Compound & Space group & Functional & Remark & Energy of mixing ΔE$_{mix}$ (reference states: SnGe$_2$C and SnGe$_2$Si, both in space group Pmm2) [meV per atom] \\
\hline
CGe$_4$SiSn$_2$ & Fmm2, No. 42 & DFT (PBEsol) & doubtful: the cell and its end members may not have kept one structure & -11.26 \\